Calculated properties

KGaV2O7 [P21/c] by r2SCAN+U → relative weight of four-phonon processes in the scattering of heat-conducting phonons at 300 K (r2SCAN+U Boltzmann transport) 10.3 %
O4 Ta1 V1 [I4₁md, tetragonal], temperature: 300 by r2SCAN+U → relative weight of four-phonon processes in the scattering of heat-conducting phonons at 300 K (r2SCAN+U Boltzmann transport) 5.7 %, mean free path at which the normalized cumulative κ_ph reaches 0.5 at 300 K in r²SCAN+U BTE calculations 54.5 nm
Cu1 Mo1 O2 [R3̄m, rhombohedral], temperature: 300 by r2SCAN+U → relative weight of four-phonon processes in the scattering of heat-conducting phonons at 300 K (r2SCAN+U Boltzmann transport) 17.8 %, mean free path at which the normalized cumulative κ_ph reaches 0.5 at 300 K in r²SCAN+U BTE calculations 51.2 nm, enhancement of lattice thermal conductivity by isotopic purification at 300 K (r2SCAN+U) 6.2 %
La2 O5 V1 [Pnma, orthorhombic], temperature: 300 by r2SCAN+U → relative weight of four-phonon processes in the scattering of heat-conducting phonons at 300 K (r2SCAN+U Boltzmann transport) 13.1 %, mean free path at which the normalized cumulative κ_ph reaches 0.5 at 300 K in r²SCAN+U BTE calculations 34.8 nm